Calculated properties

At the DFT (r2SCAN) level, Si: silicon with 1 P added and 3 Si removed, in charge state −1, structure f789f9 shows an energy referenced to the starting point of -0.85 eV. At the PBEsol level, SiO2: α-quartz with 2 C, 1 N and 1 H added, and 2 Si removed, structure 83820c shows an energy referenced to the starting point of 1.95 eV. According to PBEsol, HfO2: monoclinic HfO2 with 4 O added, structure c22e6a has an energy referenced to the starting point of 0.97 eV. At the PBEsol level, SiC: 4H-SiC with 3 O added, structure acf5cb shows an energy referenced to the starting point of -1.25 eV.